Computed values

ScTe (space group P63/mmc), pressurized to 1.5 GPa by HSE06 → lowest zone-centre optic mode frequency (negative when imaginary) 78.66 cm-1
ZrGe (space group Cmcm), lattice parameters set to ZrSi values by LDA → density of states within about 0.2 eV of the Fermi energy 0.279 states/eV per atom, average Fermi velocity 4.753 10⁵ m/s